Simulation summary

According to HSEsol, Hg_{Si} in alpha-quartz SiO2 (P3221, No. 154) (lowest-energy configuration for each charge state) (remark: a doubtful state; depends on the cell's size; not checked against measurements) has a ∂(ε(0/-1) − E_VBM)/∂P of -123 meV/GPa and a ∂(E_CBM − ε(0/-1))/∂P of 227 meV/GPa. According to rev-vdW-DF2 with HSE06 band edges, Cr_{i} in B-Ta2O5 (atoms exchanged with reservoirs of the pure elements) (remark: a lower state may be missing; not checked against measurements) has a defect formation energy at mid-gap of -2.82 eV and a lowest-formation-energy charge state at midgap of 3 e. According to rev-vdW-DF2, the reaction AlH3F* → AlH3* + F* on Al-terminated Al3Ta(110) (remark: this method puts whole depositions too far uphill) has a reaction energy for separately adsorbed reactants and products of 0.02 eV. At the a collision-limit estimate on CCSD(T)//PBE0-D3(BJ) with Lindemann falloff level, the gas-phase reaction CH3NHCHCH2 → CH3NCHCH2 + H (remark: not checked against measurements) shows a log10 of the upper limit to the rate constant in s⁻¹ at 300 °C in 100 Pa of N2 of -16.1. At the r²SCAN+rVV10 on rescaled rev-vdW-DF2 geometries level, Mg in place of one Ti atom 4.5 Å below the Ti(0001) surface (remark: the same calculation in rev-vdW-DF2 missed its lab check on pure metals; magnetic, but relaxed without spin) shows a ΔE_sub (Mg from Mg(s), Ti to Ti(s)) of 0.46 eV. At the harmonic transition-state theory on r²SCAN+rVV10//rev-vdW-DF2 level, the reaction CH3NHCHCH2* → CH3NHCCH2* + H* on Ru(0001) (remark: the same calculation in rev-vdW-DF2 missed its lab check on barriers) shows a log10 of the forward rate coefficient in s⁻¹ at 200 °C of 10.8, a log10 of the forward rate coefficient in s⁻¹ at 300 °C of 11.3, a log10 of the forward rate coefficient in s⁻¹ at 400 °C of 11.6, a log10 of the site-normalized backward rate constant in s⁻¹ at unit coverages, 300 °C of 6.9 and a log10 of the reactive sticking coefficient at 300 °C of 0.0. At the PBEsol (partly with r²SCAN force constants) + T-matrix and Boltzmann transport level, Bi_{C} in cubic diamond (C) (charge state +1, free-carrier scattering neglected) (remark: the same calculation in r2SCAN missed its lab check on dopants that give free carriers; from a small supercell, whose images affect the defect strongly) shows a defect concentration for a 10% reduction in lattice thermal conductivity at room temperature of 1e+18 cm^-3 and a defect concentration for a 50% reduction in lattice thermal conductivity at room temperature of 1.6e+19 cm^-3. According to PBE0-D3(BJ), the gas-phase reaction Ir(acac)(C4H6) → Ir(C4H6) + acac (C4H6: butadiene, acac: acetylacetonato) has a reactant Ir-O distance to the leaving group of 2.026 angstrom, a total Wiberg-Mayer bond order to the leaving ligand of 0.79, a q_Bader(LG), reactant (LG = leaving group) of -0.61 e and an electronic bond dissociation energy without fragment relaxation of 600 kJ/mol. According to r²SCAN, a nearest-neighbor V_{Ga}–Ge_{Ga} pair in wurtzite GaN (lowest-energy configuration for each charge state) (remark: not checked against measurements) has an algebraically smallest eigenvalue of Pij, the elastic dipole tensor, in the -1 charge state with EF at the valence-band edge (positive if the crystal expands) of -0.9 eV, a middle eigenvalue of the elastic dipole tensor, charge state -1, EF at the valence band maximum (positive for lattice expansion) of 1.8 eV and a largest principal value of the elastic dipole tensor in charge state -1 with the Fermi level at the VBM (positive for lattice expansion) of 1.8 eV. According to HSE06 on r²SCAN+rVV10 geometries, t-phase ZrO2 (space group P42/nmc) with 12.5 cation% Ce (in-plane cell vectors of the polar phase's (001) plane scaled by -2% biaxial strain, own orientation of lowest energy, one special quasi-random Zr28Ce4O64 cell) (remark: not checked against measurements) has a calculated bandgap (counting any defect levels) of 4.09 eV. At the rev-vdW-DF2 with HSE06 band edges level, Ta_{In} in zincblende InSb (atoms exchanged with reservoirs of the pure elements) (remark: an unsure finite-size correction; not checked against measurements) shows a defect formation energy at mid-gap of 2.49 eV and a lowest-formation-energy charge state at midgap of 1 e. At the rev-vdW-DF2 level, the reaction C2H6* → 2 CH3* on Si-terminated hexagonal MoSi2(10-11) (remark: this method missed its lab check; only an estimate, as no saddle converged) shows an activation energy from the adsorbed reactant of 2.39 eV and an apparent activation energy relative to the gas-phase reactant of 2.14 eV.